Calculated properties

r2SCAN meta-GGA gives Sr2LaAu6 in P6/mmm, hexagonal an electric field gradient Vzz at Sr of 0.94 ×10²¹ V/m², a quadrupole asymmetry parameter for strontium of 0.00, an unsigned quadrupole coupling constant (QCC) of Sr of 6.93 MHz, a Sr NQR frequency ν_NQR (highest line) of 1.16 MHz, an electric field gradient Vzz at La of -1.71 ×10²¹ V/m² and a quadrupole asymmetry parameter for lanthanum of 0.00. r2SCAN meta-GGA gives Hf2ZrO in Pnna, orthorhombic an electric field gradient Vzz at Hf of 6.00 ×10²¹ V/m², a quadrupole asymmetry parameter for hafnium of 0.07, an unsigned quadrupole coupling constant (QCC) of Hf of 489 MHz, a Hf NQR frequency ν_NQR (highest line) of 105 MHz, an electric field gradient Vzz at Zr of -3.80 ×10²¹ V/m² and a quadrupole asymmetry parameter for zirconium of 0.98. r²SCAN+rVV10 gives Sn5TeSe4 in I4, tetragonal an electric field gradient Vzz at Te of 1.72 ×10²¹ V/m², a quadrupole asymmetry parameter for tellurium of 0.00, an electric field gradient Vzz at Se of -2.82 ×10²¹ V/m² and a quadrupole asymmetry parameter for selenium of 0.34. r2SCAN meta-GGA predicts that LaRhS in P-6m2 has an electric field gradient Vzz at La of 0.75 ×10²¹ V/m², a quadrupole asymmetry parameter for lanthanum of 0.00, an unsigned quadrupole coupling constant (QCC) of La of 3.74 MHz, a La NQR frequency ν_NQR (highest line) of 0.802 MHz, an electric field gradient Vzz at Rh of 20.0 ×10²¹ V/m² and a quadrupole asymmetry parameter for rhodium of 0.00. r²SCAN+rVV10 gives La6Te3SeS2 in C2/m, monoclinic an electric field gradient Vzz at Se of -0.61 ×10²¹ V/m², a quadrupole asymmetry parameter for selenium of 0.43, an electric field gradient Vzz at S of 0.10 ×10²¹ V/m², a quadrupole asymmetry parameter for sulfur of 0.81, an unsigned quadrupole coupling constant (QCC) of S of 0.165 MHz and a S NQR frequency ν_NQR (highest line) of 0.091 MHz. r²SCAN+rVV10 gives FrNa2BS3 in Pmmn, orthorhombic an electric field gradient Vzz at B of 2.38 ×10²¹ V/m², a quadrupole asymmetry parameter for boron of 0.08, an unsigned quadrupole coupling constant (QCC) of B of 2.33 MHz and a B NQR frequency ν_NQR (highest line) of 1.17 MHz. r²SCAN+rVV10 predicts that Sr2HfTe4 in Pbam, orthorhombic has an electric field gradient Vzz at Sr of 3.77 ×10²¹ V/m², a quadrupole asymmetry parameter for strontium of 0.91, an unsigned quadrupole coupling constant (QCC) of Sr of 27.8 MHz, a Sr NQR frequency ν_NQR (highest line) of 4.30 MHz, an electric field gradient Vzz at Hf of -16.2 ×10²¹ V/m² and a quadrupole asymmetry parameter for hafnium of 0.09. r2SCAN meta-GGA gives Zr5RhZn4 in P4/mmm, tetragonal an electric field gradient Vzz at Rh of -6.25 ×10²¹ V/m² and a quadrupole asymmetry parameter for rhodium of 0.00. r²SCAN+rVV10 gives BaPb2Cl6 in P-31m, trigonal an electric field gradient Vzz at Ba of 2.81 ×10²¹ V/m², a quadrupole asymmetry parameter for barium of 0.00, an unsigned quadrupole coupling constant (QCC) of Ba of 16.0 MHz, a Ba NQR frequency ν_NQR (highest line) of 8.02 MHz, an electric field gradient Vzz at Pb of 3.66 ×10²¹ V/m² and a quadrupole asymmetry parameter for lead of 0.00. r²SCAN+rVV10 gives Rb2TaBr4Cl2 in C2/m, monoclinic an electric field gradient Vzz at Cl of 6.82 ×10²¹ V/m², a quadrupole asymmetry parameter for chlorine of 0.29, an unsigned quadrupole coupling constant (QCC) of Cl of 13.5 MHz and a Cl NQR frequency ν_NQR (highest line) of 6.84 MHz. r2SCAN meta-GGA predicts that Y2RuB10 in Pbam, orthorhombic has an electric field gradient Vzz at Y of 4.54 ×10²¹ V/m², a quadrupole asymmetry parameter for yttrium of 0.19, an electric field gradient Vzz at Ru of -3.89 ×10²¹ V/m², a quadrupole asymmetry parameter for ruthenium of 0.94, an unsigned quadrupole coupling constant (QCC) of Ru of 43.3 MHz and a Ru NQR frequency ν_NQR (highest line) of 11.5 MHz. r2SCAN meta-GGA gives Sr2Ni2Cu in Immm, orthorhombic an electric field gradient Vzz at Sr of 4.13 ×10²¹ V/m², a quadrupole asymmetry parameter for strontium of 0.89, an unsigned quadrupole coupling constant (QCC) of Sr of 30.5 MHz, a Sr NQR frequency ν_NQR (highest line) of 4.74 MHz, an electric field gradient Vzz at Ni of 3.61 ×10²¹ V/m² and a quadrupole asymmetry parameter for nickel of 0.04. r2SCAN meta-GGA predicts that Ca2PtIrO6 in C2/m, monoclinic has an electric field gradient Vzz at Ca of 1.02 ×10²¹ V/m², a quadrupole asymmetry parameter for calcium of 0.70, an unsigned quadrupole coupling constant (QCC) of Ca of 1.01 MHz and a Ca NQR frequency ν_NQR (highest line) of 0.205 MHz. r2SCAN meta-GGA predicts that Ce2Hf2O5Se2 in I4/mmm has an electric field gradient Vzz at Hf of 11.9 ×10²¹ V/m², a quadrupole asymmetry parameter for hafnium of 0.03, an unsigned quadrupole coupling constant (QCC) of Hf of 966 MHz, a Hf NQR frequency ν_NQR (highest line) of 207 MHz, an electric field gradient Vzz at Se of 2.65 ×10²¹ V/m² and a quadrupole asymmetry parameter for selenium of 0.15. r2SCAN meta-GGA gives Co12Ni17 in I-43m, cubic an electric field gradient Vzz at Co of -2.59 ×10²¹ V/m², a quadrupole asymmetry parameter for cobalt of 0.32, an unsigned quadrupole coupling constant (QCC) of Co of 26.4 MHz and a Co NQR frequency ν_NQR (highest line) of 5.59 MHz. r²SCAN+U predicts that CuAs2O6 in C2/m has an electric field gradient Vzz at Cu of 25.9 ×10²¹ V/m², a quadrupole asymmetry parameter for copper of 0.09, an unsigned quadrupole coupling constant (QCC) of Cu of 138 MHz, a Cu NQR frequency ν_NQR (highest line) of 68.9 MHz, an electric field gradient Vzz at As of -3.08 ×10²¹ V/m² and a quadrupole asymmetry parameter for arsenic of 0.62. r²SCAN+U+rVV10 predicts that FeCr2O8(NO2) in C2/m, monoclinic has an electric field gradient Vzz at N of -0.22 ×10²¹ V/m², a quadrupole asymmetry parameter for nitrogen of 0.82, an unsigned quadrupole coupling constant (QCC) of N of 0.109 MHz and a N NQR frequency ν_NQR (highest line) of 0.104 MHz. r2SCAN meta-GGA predicts that Th(SO4)(TeO3) in P21/c has an electric field gradient Vzz at S of 0.69 ×10²¹ V/m², a quadrupole asymmetry parameter for sulfur of 0.89, an unsigned quadrupole coupling constant (QCC) of S of 1.15 MHz and a S NQR frequency ν_NQR (highest line) of 0.648 MHz. r²SCAN+U gives NaLa2CoO6 in P21/c an electric field gradient Vzz at Na of 0.38 ×10²¹ V/m², a quadrupole asymmetry parameter for sodium of 0.51, an unsigned quadrupole coupling constant (QCC) of Na of 0.956 MHz, a Na NQR frequency ν_NQR (highest line) of 0.498 MHz, an electric field gradient Vzz at La of -9.33 ×10²¹ V/m² and a quadrupole asymmetry parameter for lanthanum of 0.48. r2SCAN meta-GGA predicts that Ca2Zn2In in Immm has an electric field gradient Vzz at Ca of 0.93 ×10²¹ V/m², a quadrupole asymmetry parameter for calcium of 0.09, an unsigned quadrupole coupling constant (QCC) of Ca of 0.919 MHz, a Ca NQR frequency ν_NQR (highest line) of 0.197 MHz, an electric field gradient Vzz at Zn of 2.15 ×10²¹ V/m² and a quadrupole asymmetry parameter for zinc of 0.65. r²SCAN+U predicts that ZnCrSiO5 in P-1 has an electric field gradient Vzz at Zn of -5.49 ×10²¹ V/m², a quadrupole asymmetry parameter for zinc of 0.82, an unsigned quadrupole coupling constant (QCC) of Zn of 16.2 MHz, a Zn NQR frequency ν_NQR (highest line) of 4.42 MHz, an electric field gradient Vzz at Si of 1.72 ×10²¹ V/m² and a quadrupole asymmetry parameter for silicon of 0.50. r2SCAN meta-GGA predicts that YSn3 in Cmcm, orthorhombic has an electric field gradient Vzz at Y of -1.07 ×10²¹ V/m² and a quadrupole asymmetry parameter for yttrium of 0.66. r²SCAN+rVV10 predicts that CsLuCuTe3 in P2_1/m, monoclinic has an electric field gradient Vzz at Cs of -6.40 ×10²¹ V/m², a quadrupole asymmetry parameter for cesium of 0.75, an unsigned quadrupole coupling constant (QCC) of Cs of 0.530 MHz, a Cs NQR frequency ν_NQR (highest line) of 0.107 MHz, an electric field gradient Vzz at Lu of -5.25 ×10²¹ V/m² and a quadrupole asymmetry parameter for lutetium of 0.47. r²SCAN+rVV10 predicts that C16H13BBrNO2 in P2_1, monoclinic has an electric field gradient Vzz at B of 2.89 ×10²¹ V/m², a quadrupole asymmetry parameter for boron of 0.62, an unsigned quadrupole coupling constant (QCC) of B of 2.84 MHz, a B NQR frequency ν_NQR (highest line) of 1.51 MHz, an electric field gradient Vzz at N of -9.30 ×10²¹ V/m² and a quadrupole asymmetry parameter for nitrogen of 0.22.